ZnO, Rh_Zn, net magnetization 2 μB (q = +1), 3 μB (q = 0) by DD-r2SCAN (remark: a lower electronic state was found; such values missed their lab check) -> vertical photoionization energy (electron release from charge 0) 3.02 eV, vertical emission energy if radiative (hole capture at charge 0) 0.33 eV